| formula | symmetry | case | functional | remark | result |
|---|---|---|---|---|---|
| dehydrated amorphous SiO2 surface exposing strained silicon atoms and bearing 1.4 free OH groups per square nanometer | - | N atom (bonded to 2 C and Si, and to Si of the surface) of intact adsorbed SiH(NMe2)3, surface concentration Γ = 0.69 nm⁻² | r²SCAN ΔSCF on r²SCAN+rVV10 geometries | not checked against measurements; one small patch, and a learned potential made the glass; the surface is metastable, as it has a lower form; at best metastable, as a reacted form is lower | chemical shift ΔE_b of the N 1s core level relative to N with 2 C and one Si as bonded neighbours in an isolated HSi(NMe2)3 molecule 2.46 eV; initial-state component of the N 1s chemical shift with respect to N with one Si and 2 C neighbours in tris(dimethylamino)silane vapour 3.47 eV; relaxation contribution to the N 1s BE shift relative to N bonded to 2 C and Si in the free SiH(NMe2)3 molecule -1.01 eV |
| wurtzite AlN | P63mc | (Ca_Al–V_N) defect complex, charge 0, atom: N with 3 Al at 1.83 to 1.84 Å and 1 Ca at 2.20 Å, 2.2 Å from the defect | PBEsol ΔSCF on r²SCAN geometries | such values missed their lab check | ΔBE(N 1s) vs. defect-free bulk -0.95 eV |
| Si3N4 on polar-face Al0.25Ga0.75N | - | N atom (bonded to 2 Al at 1.83 to 1.99 Å and 2 Ga at 1.90 to 1.91 Å; 4.6 Å from the defect's centre; 1.3 Å into the Al0.25Ga0.75N from the interface at the N face (000-1) of Al0.25Ga0.75N) at an N vacancy (charge +1; 5.8 Å into the Al0.25Ga0.75N from the interface at the N face (000-1) of Al0.25Ga0.75N) in a stack | r²SCAN ΔSCF on HSE06 geometries | atoms' shifts narrowly missed their lab check; one small model of the interface | N 1s XPS peak shift towards higher binding energy from the mean peak position inside defect-free Al0.25Ga0.75N 0.06 eV |
| amorphous HfO2 with 6.7 OH groups/nm² | - | N atom (in C6H17HfN2O; bonded to 2 C and Hf; one of 2 alike) of the adsorbed product of the step O-Hf(NEtMe)3* + H2O → O-Hf(NEtMe)2(OH)* + HNEtMe (earlier: Hf(NEtMe)4 binds at O-H and loses NEtMe as HNEtMe), surface concentration Γ = 0.84 nm⁻² | HSE06 ΔSCF on r²SCAN+rVV10 geometries | not checked against measurements; one small patch, and a learned potential made the glass; the product may have lower forms | E_B(N 1s) − E_B(N 1s of N bonded to 2 C and one Hf in gaseous TEMAH) -1.07 eV |
| bare α-Al2O3(0001) | - | N atom (bonded to H, and to O and Al of the surface; donating an H bond to O) of intact adsorbed NH, coverage 0.73 per nm² | HSE06 ΔSCF on r²SCAN+rVV10 geometries | not checked against measurements; less sure, as electrons probably drifted into a level that the hole pulls down | ΔE_B(N 1s) relative to N bound to 3 H in NH3(g) -1.66 eV |
| pristine Ru(0001) | - | N atom (in C8H20N2Si; bonded to H, C and Si, and to Ru of the surface) of reacted SiH2(NHtBu)2 (split into C8H21N2Si (on Ru) and H (on Ru)), surface concentration Γ = 0.63 nm⁻² | r²SCAN ΔSCF on r²SCAN+rVV10 geometries | not checked against measurements; other products may be lower | core-level N 1s binding-energy shift (relative to N bonded to H, C and Si in gaseous SiH2(NHtBu)2, after adding the adsorbate-free surface's work function) -0.03 eV |
| wurtzite GaN | - | point defect Au_i, charge +1, atom: N with 3 Ga at 1.90 to 2.04 Å and 1 Au at 1.97 Å, 2.0 Å from the defect | HSE06 ΔSCF on r²SCAN geometries | such values missed their lab check | ΔBE(N 1s) vs. defect-free bulk 0.04 eV |
| clean m-ZrO2(-111) | - | N atom (bonded to N and O) of intact adsorbed N2O, surface concentration Γ = 0.75 nm⁻² | HSE06 ΔSCF on r²SCAN+rVV10 geometries | not checked against measurements; less sure, as electrons probably drifted into a level that the hole pulls down | core-level N 1s binding-energy shift (relative to N bonded to N and O in gaseous N2O) -1.23 eV |
| clean c-TaN(100) with a distorted structure | - | N atom (bonded to H, C and Si, and to Ta of the surface; one of 2 alike) of intact adsorbed SiH2(NHtBu)2, surface concentration Γ = 0.65 nm⁻² | r²SCAN ΔSCF on r²SCAN+rVV10 geometries | not checked against measurements; the thin slab distorts; the surface is metastable, as it has a lower form; the slab is probably too thin, so it may be 0.4 eV off; the hole is probably overscreened in this small cell | core-level N 1s binding-energy shift (relative to N bonded to H, C and Si in gaseous SiH2(NHtBu)2, after adding the adsorbate-free surface's work function) -0.37 eV; final-state (screening) part of the N 1s shift (relative to N bonded to H, C and Si in gaseous SiH2(NHtBu)2, after adding the adsorbate-free surface's work function) -2.33 eV |
| pristine Mo(110) | - | N atom (in C4H12N2Ti; bonded to 2 C and Ti, and to Mo of the surface) of the adsorbed product of the step Ti(NMe2)3* → Ti(NMe2)2* + NMe2* (earlier: Ti(NMe2)4 dissociates at its bond to NMe2), surface concentration Γ = 0.89 nm⁻² | PBEsol ΔSCF on r²SCAN+rVV10 geometries | not checked against measurements; the product may have lower forms | N 1s BE shift vs. N bonded to 2 C and Ti in Ti(NMe2)4(g) (adsorbate-free surface WF added) 0.44 eV |
| h-BN | - | (Be_B–V_N) defect complex, at the measured lattice, charge +2, atom: N with 2 B at 1.39 to 1.44 Å and 1 Be at 1.57 Å, 1.6 Å from the defect | r²SCAN ΔSCF | such values missed their lab check | ΔBE(N 1s) vs. defect-free bulk 0.21 eV; initial-state contribution to the N 1s core-level shift relative to the perfect crystal 0.31 eV; core-hole screening component of the nitrogen 1s XPS chemical shift vs. the defect-free crystal -0.10 eV |
| clean Si(100)-p(2×2) with buckled dimers | - | N atom (bonded to 2 C and Zr, and to Si of the surface; one of 2 alike) of intact adsorbed ZrCp(NMe2)3, surface concentration Γ = 0.85 nm⁻² | HSE06 ΔSCF on r²SCAN+rVV10 geometries | not checked against measurements; partly dissociated, with a bond stretched by over 18% | N 1s core-level shift (CLS) vs. gas-phase CpZr(NMe2)3 N bonded to 2 C and Zr, mean of 3 alike atoms 1.59 eV |